Calculated properties

Within DFT-PBEsol, a (100)-oriented surface of CaH4Pt (space group No. 71) (film 3.9 angstroms in thickness) is found to have an E_surf of 0.46 J/m^2. A (001)-oriented surface of CuGaMg4 (space group No. 15) (film 9.5 angstroms in thickness) was studied in LDA (VWN) (remark: doubtful: it includes the strain energy of another functional's geometry), where its E_surf equals 0.97 J/m^2. Within DFT (r2SCAN), a (010)-oriented surface of ordered ZnS0.25Se0.75 (space group No. 8) (film 7.9 angstroms in thickness) is found to have an E_surf of 0.43 J/m^2. The (11-20) surface of LaCu2P2 (space group P-3m1) (7.9 Å film) was studied in DFT (LDA) (remark: doubtful: it includes the strain energy of another functional's geometry), where its E_surf equals 1.07 J/m^2.